Calculated properties

1. SiI3 adsorbed on Si-terminated TiSi(210) (axes b < c < a): rev-vdW-DF2 (remark: this method missed its lab check; an adsorbate has partly split; some starts fell apart, so it may be short-lived) formation energy (against HI(g), SiH4(g) and H2(g)) -4.25 eV
2. Pt(111) with one top-layer Pt atom replaced by F, F relaxes off the site: RPBE on rescaled rev-vdW-DF2 geometries (remark: the same calculation in rev-vdW-DF2 missed its lab check on pure metals) substitution energy (F taken from gaseous HF minus ½ H2, Pt returned to solid Pt) 1.59 eV, segregation energy (from the like site 4.6 Å deep, negative if this site is favored) -1.66 eV
3. the aqueous oxidation of the Ge-Si bond of Ge(OSiH3)2(SiH3)-SiH3 (a cluster model of SiGe under its native oxide) by peracetic acid, 3 further explicit waters, etchant at 1 mol/L, an alternative to the lowest path found, one-step oxidation: LC-ωPBE-D3(BJ)/SMD//B3LYP-D4 (remark: this method missed its lab check; ωB97M-V's barriers for Ge and SiGe are far above those from measured etch rates) Gibbs energy barrier at 25 °C (largest rise from the reactants or any minimum reached first) 110.4 kJ/mol
4. the gas-phase reaction Zr(NHEt)(NMe2)3 → Zr(NH2)(NMe2)3 + C2H4: CCSD(T)//PBE0-D3(BJ) (remark: not checked against measurements) activation enthalpy at 298 K (one step) 269.7 kJ/mol
5. non-crystalline In₂O₃, O atom (bonded to 4 In at 2.09 to 2.46 Å), defect-free, quenched sample 2: HSE06 on r2SCAN geometries (remark: such values missed their lab check; a learned potential made the glass) quadrupole coupling C_Q of ¹⁷O -3.31 MHz
6. adsorbed BH on the (101̄1) surface of ruthenium, 0.93 nm² cell: rev-vdW-DF2 work function (17.3 per nm²) 4.96 eV, mean Bader charge per adsorbate (17.3 per nm²) 0.01 e, work function (22.7 per nm²) 4.51 eV, mean Bader charge per adsorbate (22.7 per nm²) 0.03 e, work function (23.8 per nm²) 4.28 eV, mean Bader charge per adsorbate (23.8 per nm²) 0.04 e
7. W in place of one Mo atom 4.0 Å below the stepped Mo(321) surface: BEEF-vdW on rescaled rev-vdW-DF2 geometries (remark: the same calculation in rev-vdW-DF2 missed its lab check on pure metals) substitution energy (W taken from solid W, Mo returned to solid Mo) 0.01 eV
8. 4H-silicon carbide, C-on-Si antisite adjacent to H at an interstitial site (C_{Si}–Hᵢ), 4H polytype, charge -1, on the Si site with 4 C at 1.88 to 1.89 Å, atom: C with 3 Si at 1.78 Å, 1.6 Å from the defect: PBEsol ΔSCF on r2SCAN geometries (remark: such values missed their lab check) core-level C 1s binding-energy shift (relative to the same site in the perfect crystal) -2.04 eV, core-level C 1s binding-energy shift (relative to the mean over C's sites in the perfect crystal) -2.06 eV
9. splitting of chemisorbed SiBrCH₃ into adsorbed SiCH₃ and a bromine adatom on Si-terminated MoSi₂(112) with the tetragonal structure: harmonic transition-state theory on RPBE//rev-vdW-DF2 (remark: the surface itself rearranges) log10 of the backward rate constant in s⁻¹ (300 °C, per site at unit coverages) 6.5
10. amorphous SiO₂ surface bearing 4.1 OH groups per nm², tricarbonyl(trimethylenemethane)ruthenium adsorbed on a full inhibitor layer of (dimethylamino)trimethylsilane (bound by SiMe3(NMe2) + H* → SiC3H9* + C2H7N; 2.8 per nm²), less one molecule per cell,, 1.45 nm² cell, gas at 10 Pa: transition-state theory on optB88-vdW//r2SCAN+rVV10 (remark: not checked against measurements; one patch of a glass that a learned potential made; the slab has a lower form; with estimated vibrations) log10 of the equilibrium fractional coverage by the intact molecule, ignoring reactions (250 °C) -6.3
11. freestanding (101̄0)-oriented film of wurtzite ZnO (P63mc, 6 cation layers thick), 2×1 cell, with 5 H2O taken up on each face per 34 Å² cell: r2SCAN on r2SCAN+rVV10 geometries (remark: not checked against measurements) energy relative to the bulk wurtzite (P63mc) phase and free H2O at 0 K -191.3 meV per cation
12. P21/c HfO₂, clamped to the polar phase's (011) plane at -3% biaxial strain, in its own lowest orientation: DFT (r2SCAN) (remark: not checked against measurements) energy relative to the polar Pca21 film -115.7 meV per formula unit
13. amorphous In-Ga-Zn-O (In:Ga:Zn = 2:1:1), O atom (neighbours Ga at 1.97 Å (which has 5 O), Zn at 1.97 Å (4 O), In at 2.07 Å (4 O), In at 2.56 Å (4 O); 2.75 Å from the defect) at an O vacancy (charge +1; the missing O was bonded to 3 In and 1 Zn; nearest metals Zn at 1.9 Å, In at 2.0 Å, In at 2.4 Å, In at 2.7 Å and Zn at 3.5 Å): DFT (r2SCAN) (remark: not checked against measurements; a learned potential made the glass; this form is never the stable one in HSE06) isotropic ¹⁷O hyperfine coupling -45.5 MHz, principal ¹⁷O hyperfine value (smallest in size) -31.9 MHz, principal ¹⁷O hyperfine value (middle in size) -32.4 MHz, principal ¹⁷O hyperfine value (largest in size) -72.2 MHz
14. gas-phase dissociation Ru(CO)(CNMe) → Ru(CNMe) + CO, CNMe: methyl isocyanide: ωB97M-V//ωB97X-D3(BJ) (remark: not checked against measurements; unsure, as CCSD(T) disagrees; a ground state's spin is unsure) bond dissociation energy at 0 K 1.67 eV
15. amorphous Si₂N₂O substrate exposing 1.7 NH₂, 3.4 OH and 3.4 NH sites per square nanometer, reaction Ru(tmm)(CO)3 → Ru(tmm)(CO)2* + CO (Ru(tmm)(CO)3 = tricarbonyl(trimethylenemethane)ruthenium), 1.18 nm² cell, gas at 10 Pa: transition-state theory on rev-vdW-DF2//r2SCAN+rVV10 (remark: not checked against measurements; its edge-sharing tetrahedra may be unusually reactive; one patch of a glass that a learned potential made; the slab has a lower form; with estimated vibrations) Arrhenius activation energy of desorption of the gaseous product (250 °C) 0.17 eV, log10 of the rate constant of desorption of the gaseous product in s⁻¹ (250 °C) 11.8
16. perovskite SrTiO₃ with 1 Ti replaced by Hf in a supercell of 4 formula units, (001) film at 0% biaxial strain, space group P1, pseudocubic axes a ≤ b, single domain at 0 K and fixed strain: DFT-PBEsol (remark: the same calculation in r2SCAN+rVV10 missed its lab check; for one orientation of the dopants; the cell is polar, so this may be a frozen ferroelectric's response; omits the quantum motion that keeps real SrTiO3 non-polar) permittivity between fields of ±1 MV/cm (normal to the film) 54.2, polarization induced by 1 MV/cm (normal to the film, in the stiffer sense) 4.17 μC/cm², energy density stored at 1 MV/cm (normal to the film, in the stiffer sense) 2.04 J/cm³